Computed values

crystal; space group; system; functional; remark; result
merenskyite (PdTe2); -; -; HSE; -; "near-Fermi-level density of states (DOS, window half-width ≈ 0.2 eV) 0.370 states/eV per atom; Fermi velocity averaged over the Fermi surface 6.708 10⁵ m/s"
CaGeO3 wollastonite; P-1; +2.4% biaxial strain in the (001) plane, other dimensions held; GGA-PBEsol; -; computed min. direct gap 3.470 eV
trigonal HfZr2S6; P-3m1, trigonal; -; r²SCAN; doubtful: the gap is so narrow that the bands may be inverted; hole eff. mass (directional harmonic avg.) 0.246 m_0
monoclinic MnAu8Cu2; C2/m, monoclinic; -1.5% biaxial strain in the (100) plane; HSEsol; -; "near-Fermi-level density of states (DOS, window half-width ≈ 0.4 eV) 0.233 states/eV per atom; spin polarization near the Fermi level -3.48 %; largest local magnetic moment (spin contribution) 4.487 Bohr magnetons"
rhombohedral Mg7CuO8; R-3m, rhombohedral; at 5 GPa; r²SCAN; -; magnetization M 0.06 μB per atom
Zr4LiC2Bi; P-6m2; -; DFT-LDA; -; enthalpy of formation -0.58 eV per atom
rhombohedral ordered PbHg0.5Zn0.5S2; R3m, rhombohedral; -; r²SCAN; -; mean atomic volume 28.2 Å^3/atom
hexagonal MnGeN2; P6_3/mmc, hexagonal; -; r²SCAN; -; enthalpy of formation -0.05 eV per atom
Zr4Ti2BSb2; Amm2; -1% biaxial strain in the (100) plane; r²SCAN; -; "unit-cell edge length a 3.791 Å; cell length b 12.55 Å; c 7.235 Å; density 6.899 g cm⁻³; average nearest-neighbor distance ⟨dNN⟩ 2.668 Å; shortest bond length from Zr to its first coordination sphere 2.555 Å"
orthorhombic Mn2CoNi3; Cmmm, orthorhombic; -; GGA-PBEsol; -; enthalpy of formation 0.00 eV per atom
orthorhombic Hf2Ga3; Cmcm, orthorhombic; +1.5% uniaxial strain along [010], other dimensions held; PET-OMat-S (machine-learned potential); -; "energy relative to the unstrained structure 2.430 meV atom⁻¹; uniaxial stress (tension positive) 2.711 GPa"
triclinic BaSi7P10; P1, triclinic; -1.6% biaxial strain in the (001) plane; HSE; -; computed band gap Eg 1.27 eV